Calculated properties

According to DFT (r2SCAN), Si on Hf's site next to Ta on Hf's site in monoclinic HfO2 (P21/c) (charge -1) (remark: such values missed their lab check, which had only other elements) has an initial-state Hf 4f binding-energy shift from the perfect crystal (one atom 4.1 Å from the defect's centre) of -0.43 eV, an initial-state Hf 4f binding-energy shift from the perfect crystal (one atom 4.8 Å from the defect's centre) of -0.08 eV, an initial-state Hf 4f binding-energy shift from the perfect crystal (one atom 5.0 Å from the defect's centre) of -0.35 eV and an initial-state Hf 4f binding-energy shift from the perfect crystal (one atom 5.2 Å from the defect's centre) of -0.07 eV.